Task: estimate the AM05 result for Ge₅Si (space group Imm2) (remark: doubtful: it includes the strain energy of another functional's geometry).
Answer: formation enthalpy 0.0 eV per atom

Task: estimate the HSE06 result for an isolated sheet of CdPSe₃ (space group R3̄) (2 layers).
Answer: ionization energy 6.3 eV

Q: What does r2SCAN give for La3Pt3InGa2 (space group Amm2)?
A: The DOS near E_F (about ±0.4 eV) is 0.617 states/eV per atom and the enthalpy of mixing ΔH_mix from the P6̄2m end members LaPtIn and LaPtGa is 4.152 meV per atom.

Task: estimate the PBE result for the (112̄0) surface plane of molybdenum phosphide (MoP) (space group P6̄m2) (4.8 Å film) (remark: doubtful: it includes the strain energy of another functional's geometry).
Answer: E_surf 2.3 J m⁻²

Task: estimate the MACE-MPA-0 (machine-learned potential) result for SiC₃O₈ (space group C2).
Answer: isotropic aggregate V_S 5.318 km/s and elastic-constant Debye temperature T_D 828.9 K

Task: estimate the LDA result for the (010) surface plane of aluminum niobate (AlNbO₄) (space group Pnc2) (6.9 Å film).
Answer: ionization energy 7.7 eV

Task: estimate the r²SCAN+rVV10 result for the (110) surface of BeNi (space group Pm-3m) (7.3 Å film).
Answer: DOS near E_F (about ±0.2 eV) 0.452 states/eV per atom

Task: estimate the LDA result for Cᵢ[0] in TaNbCN (space group R3m) (28-atom cell).
Answer: DOS near E_F (about ±0.4 eV) 0.315 states/eV per atom